Calculated properties

compound; method; remark; activation energy for migration of the Ni interstitial or interstitialcy along [1-30] [eV]
diffusion of Ni along the fcc Rh Σ5 (310)[001] symmetric tilt GB; r2SCAN meta-GGA; "this method missed its lab check; may depend on the cell's width"; 1.16